DFT results

According to TASK, a germanium vacancy (V_Ge) near the interface of SiO₂ with (110)-oriented Si₀.₇₅Ge₀.₂₅ biaxially strained to match silicon (2.6 Å into the Si0.75Ge0.25 from interface 2, at a site bonded to 4 Si) (remark: one site in one model; one charge is only metastable; the same calculation in HSE06 missed its lab check) has a (-1/-2) charge transition level above the VBM of Si₀.₇₅Ge₀.₂₅ of 0.93 eV.